Simulation summary

r2SCAN+rVV10 gives Si/Sn co-substituted Pca2₁ HfO2 (Si on 3.12% of cation sites, Sn on 3.12% of cation sites) (stress-free, one quasi-random Hf30SiSnO64 cell, uniform polarization reversal with oxygen crossing the cation planes, through Pbcm) (remark: this method missed its lab check; real films switch at far lower fields) an intrinsic Ec from the steepest slope of the path (forward) of 20.1 MV/cm and an intrinsic coercive field from the maximum slope of the switching path, backward of 20.0 MV/cm.